[r2SCAN+rVV10] WMoS2Se2 (Pmc21): electron effective mass m* = 0.63 m₀
[PBEsol] Fe10B4GaGe (I422): magnetization M = 1.09 μB/atom
[HSE06] magnesium chromium fluoride MgCrF6 (P312), (11-20) face, film 7.2 angstroms in thickness: largest on-site spin moment = 1.833 Bohr magnetons
[HSE06] intermetallic W2IrRh (100) (I4/mmm), film 5.8 angstroms in thickness (remark: doubtful: it includes the strain energy of another functional's geometry): surface formation energy = 3.78 J m⁻²